Calculated properties

r2SCAN+rVV10 with HSE06 band edges gives a CaTe (100)/InSb (100) heterostructure, fit 2 a valence band discontinuity ΔEv (positive if higher in the film) of -1.19 eV and a conduction band discontinuity ΔEc (positive if higher in the film) of 0.745 eV.

r2SCAN+rVV10 with HSE06 band edges gives a GaAs (110)/Bi2O2Te (103) heterostructure a valence band discontinuity ΔEv (positive if higher in the film) of -0.0320 eV and a conduction band discontinuity ΔEc (positive if higher in the film) of 1.07 eV.

r2SCAN+rVV10 with HSE06 band edges predicts that a TiO2 (100) (P4_2/mnm)/BaI2 (001) heterostructure, fit 2 has a valence band discontinuity ΔEv (positive if higher in the film) of -2.16 eV and a conduction band discontinuity ΔEc (positive if higher in the film) of -2.68 eV.

r2SCAN+rVV10 with HSE06 band edges predicts that a LaRhO3 (100)/cubic ZnS (110) heterostructure has a valence band discontinuity ΔEv (positive if higher in the film) of 0.965 eV and a conduction band discontinuity ΔEc (positive if higher in the film) of -0.292 eV.

r2SCAN+rVV10 with HSE06 band edges gives a GaAs (111)A/SrIn2P2 (0001) heterostructure, fit 2 a valence band discontinuity ΔEv (positive if higher in the film) of -0.528 eV and a conduction band discontinuity ΔEc (positive if higher in the film) of -0.224 eV.

r2SCAN+rVV10 with HSE06 band edges gives a ZnO (10-10)/Se (10-10) heterostructure a valence band discontinuity ΔEv (positive if higher in the film) of -0.865 eV and a conduction band discontinuity ΔEc (positive if higher in the film) of 0.0819 eV.

r2SCAN+rVV10 with HSE06 band edges predicts that a ScN (100)/SrO (100) heterostructure has a valence band discontinuity ΔEv (positive if higher in the film) of 1.64 eV and a conduction band discontinuity ΔEc (positive if higher in the film) of -2.21 eV.

r2SCAN+rVV10 with HSE06 band edges predicts that a RbF (100)/Sc2Se3 (001) heterostructure, fit 2 has a valence band discontinuity ΔEv (positive if higher in the film) of -4.37 eV and a conduction band discontinuity ΔEc (positive if higher in the film) of 2.12 eV.